Calculated properties

double perovskite HoO6RuSr2 was studied in DFT (r2SCAN) (remark: 4f levels left out), where its energy above the ground-state hull equals 0.0 meV atom⁻¹, its ρ_calc equals 6.57 g/cm³ and its M_tot (excl. 4f) equals 0.00 μB per formula unit.

double perovskite La2MgO6Sn was studied in DFT (r2SCAN), where its energy above the ground-state hull equals 0.0 meV atom⁻¹, its cohesive energy (E_coh) equals 6.06 eV/atom, its ρ_calc equals 6.61 g/cm³ and its ΔH_f (incl. SOC) equals -3.074 eV/atom.

Within r2SCAN+U, NaCrGe2O6 (C2/c) is found to have an energy above the ground-state hull of 0.0 meV atom⁻¹ and a ρ_calc of 4.59 g/cm³.

BaO8P2Zr (P-3m1) was studied in DFT (r2SCAN), where its energy above the ground-state hull equals 7 meV atom⁻¹, its cohesive energy (E_coh) equals 6.17 eV/atom and its ρ_calc equals 3.82 g/cm³.